Simulation summary

PET-MAD-S 1.6 (machine-learned potential) gives AlInGa4PAs5 (Pmm2, #25) a longitudinal speed of sound in a polycrystal of 4.866 km/s, a transverse speed of sound in a polycrystal of 2.805 km/s and an elastic Debye temperature of 324.8 K.